Computed values

We ran PBEsol on Ti₃VFe₄ (P4/mmm) and found that its lattice constant a is 2.899 Å, its c lattice constant is 11.60 Å, its mass density is 7.116 g/cc and its average distance from each atom to its closest neighbor is 2.498 Å.